DFT results

We ran r²SCAN+rVV10 on Ca-substituted perovskite SrHfO3 (6 Ca on Sr sites per 8 formula units) (one quasi-random structure, cell and atomic positions fully optimized) (remark: not checked against measurements) and found that its relative energy ΔE referenced to 0.25 perovskite SrHfO3 and 0.75 perovskite CaHfO3 is 41.6 meV per formula unit.